DFT results

Co₅Fe₄Pd₄ (#87) by r2SCAN → total magnetic moment per atom 1.70 Bohr magnetons per atom
TiMoCo (P3m1), on the lattice of WMoCo by mBEEF → total magnetic moment per atom 0.74 Bohr magnetons per atom
Pd6MnNiS8 (P2/m), +0.5% uniaxial strain along [100] by HSE06 → total magnetic moment per atom 0.30 Bohr magnetons per atom
Ba₄CuO₅ (#87), on the lattice of Ca4CuO5 by BEEF-vdW → total magnetic moment per atom 0.10 Bohr magnetons per atom
Co₄GaSc₅ (#123) by vdW-DF2 → total magnetic moment per atom 0.13 Bohr magnetons per atom
IrCo3Ni (Imm2), +2% biaxial strain in the (010) plane by r2SCAN → total magnetic moment per atom 0.00 Bohr magnetons per atom
MoMnGe (P-62m) by r2SCAN → total magnetic moment per atom 1.06 Bohr magnetons per atom
CrO₆RuTl (#149) by r2SCAN → total magnetic moment per atom 0.54 Bohr magnetons per atom
Hf₂MnPt₉ (#123), spins alternating (100) planes by HSE06 → total magnetic moment per atom 0.00 Bohr magnetons per atom
Co₄InPd₅ (#123) by r2SCAN → total magnetic moment per atom 0.95 Bohr magnetons per atom
Cl₂F₂Ru (#65) by rVV10 (remark: not the ground state) → total magnetic moment per atom 0.40 Bohr magnetons per atom
As₂BaMnO₂PbZn₂ (#107) by WC → total magnetic moment per atom 0.54 Bohr magnetons per atom